Formula	Space group	Case	Functional	Electronic permittivity, as AMSET was given it
ordered Sn0.2Ge0.8Te	R3m	temperature: 600, bands: hse06, carriers: electrons, doping: 19	perturbation theory (r2SCAN)	38.9
TaCu3Se2S2	Cmm2	temperature: 600, bands: hse06, carriers: holes, doping: 19	perturbation theory (r2SCAN)	6.2
W2NbCsSe6	P-62m	temperature: 600, bands: hse06, carriers: electrons, doping: 19	perturbation theory (r2SCAN)	8.6
ordered GeSe0.5S0.5	Pmc2_1	temperature: 900, bands: hse06, carriers: electrons, doping: 19	perturbation theory (r2SCAN)	10.4